hydroxylated α-Al2O3(0001), with 15.3 bridging OH per nm², reaction O-H* + Sn(iPr)(NMe2)3 → O-Sn(iPr)(NMe2)2* + HNMe2 (first ligand exchange), 1.37 nm² surface cell
functional: r2SCAN+rVV10
post-reaction bond distance R(Sn-O) of the newly formed bond: 2.01 angstrom